First-principles data

We ran HSE06 hybrid DFT on Tc replacing Al in w-aluminum nitride (charge +2, spin 1, about C3v symmetry) and found that its total net spin on aluminum atoms is 0.12 electrons, its total net spin on nitrogen atoms is 0.40 electrons and its total net spin on technetium atoms is 1.48 electrons.
We ran HSE06 hybrid DFT on Y replacing Al complexed with Cl replacing O in sapphire (aluminum oxide) (charge +2, spin 1/2, about C1 symmetry) and found that its total net spin on aluminum atoms is -0.02 electrons, its total net spin on chlorine atoms is 0.00 electrons, its total net spin on oxygen atoms is 1.01 electrons and its total net spin on yttrium atoms is 0.01 electrons.